Computed values

According to HSE06, V₇Cu (Im3̄m, #229) has a frequency of the lowest Γ-point optical mode (negative values denote imaginary frequencies) of 102.5 cm^-1. At the PBEsol level, Fe₅Ga₂Si (I4/mmm, #139) shows a frequency of the lowest Γ-point optical mode (negative values denote imaginary frequencies) of 186.7 cm^-1. At the PET-MAD-S 1.6 (machine-learned potential) level, CdPbAs₂ (I4̄2d, #122) shows a frequency of the lowest Γ-point optical mode (negative values denote imaginary frequencies) of 39.79 cm^-1. According to PBEsol, Pb₃Ge₂O₇ (R3̄c, #167) has a frequency of the lowest Γ-point optical mode (negative values denote imaginary frequencies) of 18.30 cm^-1. According to r2SCAN, PuPt (R3̄m, #166) (remark: not the ground state; doubtful) has a frequency of the lowest Γ-point optical mode (negative values denote imaginary frequencies) of 49.23 cm^-1. According to PET-OMat-S (machine-learned potential), Co₅Ni₂Si₂Ge₂ (P3m1, #156) has a frequency of the lowest Γ-point optical mode (negative values denote imaginary frequencies) of 75.61 cm^-1. At the PBEsol level, Mo₃Co₂NiSi₃ (P3m1, #156) shows a frequency of the lowest Γ-point optical mode (negative values denote imaginary frequencies) of 60.13 cm^-1. According to GFN1-xTB (tight binding), GeC (P3m1) (at 20 GPa) has a frequency of the lowest Γ-point optical mode (negative values denote imaginary frequencies) of 86.18 cm^-1. According to LDA, BaSrAgBi (F4̄3m, #216) has a frequency of the lowest Γ-point optical mode (negative values denote imaginary frequencies) of 52.61 cm^-1. According to PET-OMAD-S+D3(BJ) (machine-learned potential), C₈H₄N₂S₂ (P2₁/c, #14) (at 6 GPa) has a frequency of the lowest Γ-point optical mode (negative values denote imaginary frequencies) of 45.12 cm^-1. According to PBEsol, Ga₂AlAs₃ (I4̄m2, #119) (-1.2% biaxial strain in the (001) plane) has a frequency of the lowest Γ-point optical mode (negative values denote imaginary frequencies) of 69.22 cm^-1. At the PET-MAD-S 1.6 (machine-learned potential) level, Rb₂MgPo₂ (Ibam, #72) shows a frequency of the lowest Γ-point optical mode (negative values denote imaginary frequencies) of 36.11 cm^-1. According to r2SCAN, In₂CF₂ (P3̄m1, #164) has a frequency of the lowest Γ-point optical mode (negative values denote imaginary frequencies) of 114.8 cm^-1. At the HSE06 level, CsBiS2 (R3m) shows a frequency of the lowest Γ-point optical mode (negative values denote imaginary frequencies) of 30.40 cm^-1. According to MACE-MPA-0 (machine-learned potential), YCu₂GeP (I4mm, #107) has a frequency of the lowest Γ-point optical mode (negative values denote imaginary frequencies) of 52.66 cm^-1. At the HSE06 level, Ca₂CoPt₃ (R3̄m, #166) (remark: not the ground state) shows a frequency of the lowest Γ-point optical mode (negative values denote imaginary frequencies) of 65.07 cm^-1.